Pb3SiS8 (R-3m, no. 166), biaxially strained by -0.8% in the (0001) plane / LDA / electronic DOS in a window of about ±0.4 eV centered on the Fermi energy 0.334 states/eV per atom / E_strained − E_unstrained 0.599 meV/atom / average in-plane stress (tensile positive) -0.469 GPa